When a N substitutional on O (site 2 of 5) in ordered Cd0.4Zn0.6O in Cm (1 in 15) is calculated with MACE-MPA-0+D3(BJ) (machine-learned potential), the substitution energy is 4.19 eV.
When a B substitutional on Si (site 2 of 2) in ordered Ge1.5Si1.5N4 in C2 (1 in 6) is calculated with MACE-MPA-0 (machine-learned potential), the substitution energy is 2.16 eV.
When a C substitutional on N (next to 4 Ge) in ordered Ge2.5Si0.5N4 in R-3m (1 in 16) is calculated with PBE+D3 (remark: doubtful: it includes the strain energy of another functional's geometry), the substitution energy is 3.09 eV.
We ran DFT (LDA) on a Rb substitutional on K in KCl in Pm-3m (1 in 16) and found that its substitution energy is 0.02 eV.
When an Al substitutional on Ga in YTi2Ga4 in I4/mmm (1 in 16) is calculated with DFT-r2SCAN, the substitution energy is 0.20 eV.
When a Br substitutional on S in MoSTe in P-3m1 (1 in 8) is calculated with MACE-MPA-0+D3(BJ) (machine-learned potential), the substitution energy is 0.51 eV.
When an In substitutional on Cd (site 2 of 2) in CdZn2O3 in P3m1 (1 in 6) is calculated with revPBE+D3(BJ) (remark: doubtful: it includes the strain energy of another functional's geometry), the substitution energy is -1.29 eV.
When a P substitutional on S in HfSTe in P3m1 (1 in 9) is calculated with PET-OMat-S (machine-learned potential) (remark: doubtful: it includes the strain energy of another functional's geometry), the substitution energy is 1.54 eV.